Simulation summary

K2Pb2Te3 (I213), (100) surface
functional: r2SCAN+rVV10
surface energy: 0.33 J/m2

RbCs7 (Fm-3m)
functional: r²SCAN
net moment: 0.00 μB/atom

D03 W3Ta
functional: r2SCAN+rVV10
density: 18.79 g/cm³
energy above competing phases: 6 meV/atom
cohesive energy: 8.47 eV/atom
states at Fermi level: 0.40 per eV per atom

Ag7C32AsN24 (Cm), spin polarisation off
functional: r2SCAN+D4
density: 2.65 g/cm³